DFT results

Task: estimate the rev-vdW-DF2 result for an ordered monolayer of the thiol C18H38S (R-SH → RS* + ½ H2, R = octadecyl) on bare Cu(100) (5.26 molecules per nm², 2 per cell) (remark: this kind of calculation missed its lab check; without the metal adatoms that real thiolates bind; such tilts were far too large).
Answer: average tilt of the tails away from the perpendicular to the surface 29.5 °